| Formula | System | Method | Remark | Result |
|---|---|---|---|---|
| CH3CHO adsorbed on Ni/Si-terminated NiSi(111) | - | rev-vdW-DF2 | - | d_min(C–Si), adsorbate C to surface Si 1.96 Å; d_min(O–Si), adsorbate O to surface Si 1.69 Å; longest C-H bond length in the adsorbate 1.11 Å; C-C bond length of the adsorbed species 1.52 Å; C–O bond length in the adsorbate 1.43 Å |
| C6H6 adsorbed on Si-terminated C54-TiSi2(111) precovered with 18.4 Si per nm² | 1.36 nm² cell | rev-vdW-DF2 | the surface itself rearranges; the layer rearranges into a lower form than its reference; an adsorbed state may be short-lived; the layer is metastable | d_min(C–Si), adsorbate C to surface Si 1.95 Å; longest C-C bond length in the adsorbate 1.50 Å |